Compound; Symmetry; System; Theory; Remark; Result
HfZr6N7; C2/m; neutral O interstitial, 28-atom cell, from the pure elements; r²SCAN+D3(BJ); -; energy of formation -0.71 eV
ordered InAs₀.₂Sb₀.₈(100) surface; Imm2; 9.1 Å thick film; HSE; -; E_vac − E_VBM 4.99 eV
Fe₂Ir(100) surface; C2/m; 4.2 Å thick film; HISS; -; "electronic DOS in a window of about ±0.2 eV centered on the Fermi energy 0.237 states/eV per atom; spin polarization P close to the Fermi level -11.99 %; maximum spin magnetic moment on a single atom 3.402 μ_B"
Pt5Al; P4/mmm; (101) surface, 10.8 Å film; rev-vdW-DF2; -; work function 5.53 eV
Sr₂Au₃Ga₆; P31m; neutral vacancy on the Ga sublattice (4-fold site), periodic cell with 33 atoms; r²SCAN+SOC; -; electronic DOS in a window of about ±0.4 eV centered on the Fermi energy 0.408 states/eV per atom
IrPtGe₂; P2₁/m; neutral vacancy on the Pt sublattice, periodic cell with 32 atoms; GGA-PBEsol; -; electronic DOS in a window of about ±0.4 eV centered on the Fermi energy 0.254 states/eV per atom
Zr₃TaSe₇Te; Cm; neutral interstitial Te, periodic cell with 36 atoms; HSEsol; -; electronic DOS in a window of about ±0.4 eV centered on the Fermi energy 0.204 states/eV per atom
Sc₃IrGa₅(101̄0) surface; P6̄2m; 11.4 Å thick film; r²SCAN; -; surface energy per unit area 1.61 J/m^2
SrMg₂Zn₂; I4/mmm; -; PET-MAD-S 1.6 (machine-learned potential); -; "modulus of rigidity (Hill average) 16.24 GPa; E_Hill 42.48 GPa; elastic constant C11 44.13 GPa; elastic constant C12 32.67 GPa; elastic constant C13 31.44 GPa; elastic constant C33 52.95 GPa"
Ca4IrO6; R-3c; C substituting for O, 1 in 24; r²SCAN0; -; "computed max. energy gap near EF 1.938 eV; computed energy gap between occupied and unoccupied states 1.462 eV; net spin magnetization integrated over the cell 2 μ_B; maximum spin magnetic moment on a single atom 0.597 μ_B"
Ta₄Co₅(100) surface; I4/mmm; 16.0 Å thick film; MVS; -; computed band gap Eg 0.00 eV
PdGa₃(100) surface; Cmcm; 8.5 Å thick film; r²SCAN+SOC; doubtful: it includes the strain energy of another functional's geometry; surface energy per unit area 0.89 J/m^2